Computed values

Formula & Space group & Case & Theory & Result \\
\hline
AgBC4N4 & P-43m & -3% uniaxial strain along [001] & HISS & theoretical direct gap Eg,dir 6.741 eV \\
RhRuTa & P6₃/mmc & - & PET-OMat-S (machine-learned potential) & single-crystal elastic constant C44 42.53 GPa; ν_VRH 0.358; longitudinal wave velocity of the polycrystalline aggregate 5.009 km/s; transverse sound velocity vt of the polycrystalline aggregate 2.353 km/s; elastic Debye temperature θD 317.1 K \\
MgCN2 & P63/mmc & +4.5% shear strain between [1-100] and [0001] & OFR2 & E(ε) − E(0) 0.099 meV per atom; shear stress component 0.158 GPa \\
Nb2CSe2 & R-3m & - & rVV10 & electronic density of states near the Fermi level (within about 0.2 eV) 0.233 states/eV per atom; Hill shear modulus 35.72 GPa; E_Hill 90.76 GPa; single-crystal elastic constant C11 231.0 GPa; single-crystal elastic constant C12 49.16 GPa; single-crystal elastic constant C13 25.19 GPa \\